Simulation summary

formula, symmetry, case, method, remark, result
the gas-phase dissociation CH3F → CH2F + H, -, -, r²SCAN-D4//ωB97X-D3(BJ), not checked against measurements, 0 K bond dissociation energy 4.06 eV
gas-phase reaction Se(iBu)2 → SeH(iBu) + Me2C=CH2, -, -, ωB97M(2)//PBE0-D3(BJ), not checked against measurements, "enthalpy of activation, ΔH‡, at T = 298 K for one step 288.5 kJ/mol"
gas-phase dissociation AlCl2(OtBu)⁺ → AlCl2 + OtBu⁺ (rearranged), -, -, ωB97M-V//ωB97X-D3(BJ), not checked against measurements, dissociation energy D_0 1.17 eV
alpha-Al2O3, R-3c, "C_O, q = -2", r2SCAN meta-GGA, -, net Bader charge of one aluminum atom located 0.4 Å from the centre of the defect 2.44 e; average net Bader charge of 2 oxygen atoms at a distance of 1.7 Å from the defect centre -1.69 e; net Bader charge of one oxygen atom located 2.2 Å from the centre of the defect -1.68 e; net Bader charge of one aluminum atom located 2.3 Å from the centre of the defect 2.48 e; net Bader charge of one aluminum atom located 2.5 Å from the centre of the defect 2.45 e; average net Bader charge of 2 oxygen atoms at a distance of 2.6 Å from the defect centre -1.70 e
Mo(321) slab with a (CH3)3CN adsorbate layer, -, cell cross-section 1.11 nm^2, optB88-vdW//rev-vdW-DF2, "not checked against measurements; a forced packing, past saturation", "integral formation energy per adsorbate at 5.4 nm⁻² coverage, vs. CH4(g), NH3(g) and H2(g) 2.14 eV"
gas-phase dissociative ionization e⁻ + SbMe2(NCO) → SbMe2 + NCO⁺ + 2 e⁻, -, -, ωB97M-V//ωB97X-D3(BJ), not checked against measurements, minimum energy thermochemically required for the reaction at 0 K 15.16 eV
formation of cyclo[C(CH2CH3)(Si)CHCHCHCH]* and Cl* from cyclo[C(CH2CH3)(SiCl)CHCHCHCH]* on the NiSi(111) facet with Ni/Si termination, -, -, rev-vdW-DF2, "this method missed its lab check; the surface itself rearranges; the barrier may be too low, as DFT didn't follow the whole path", forward activation barrier from the adsorbed reactant 0.58 eV
gaseous Co(OH), -, name: hydroxocobalt, binary-encounter-Bethe (BEB) theory on Hartree-Fock orbitals with an ωB97M-V threshold, not checked against measurements; its ionization threshold is unsure; Hartree-Fock's electronic state may differ from DFT's; spin-contaminated, 10 eV total electron ionisation (EI) cross-section 0.327 Å²; 12 eV total electron ionisation (EI) cross-section 0.642 Å²; 15 eV total electron ionisation (EI) cross-section 1.27 Å²; 20 eV total electron ionisation (EI) cross-section 2.25 Å²; 30 eV total electron ionisation (EI) cross-section 3.63 Å²; 50 eV total electron ionisation (EI) cross-section 4.77 Å²